Calculated properties

Crystal  System  Method  Remark  Quadrupole coupling C_Q of ¹⁷O [MHz]  Field-gradient asymmetry η
amorphous InGaZnO4 with a low mass density of 5.24 g cm⁻³  O atom (bonded to 2 Ga and 1 Zn; 2.65 Å from the defect) at interstitial H (charge -1; as a hydroxyl; nearest metals Zn at 2.5 Å, Ga at 2.5 Å, In at 2.6 Å, In at 2.7 Å and Zn at 3.0 Å)  r²SCAN  such values missed their lab check; a learned potential made the glass; metals trap two of the electrons, and in HSE06 such forms are almost never as stable as charge +1; includes a lasting rearrangement of the glass  5.61  0.59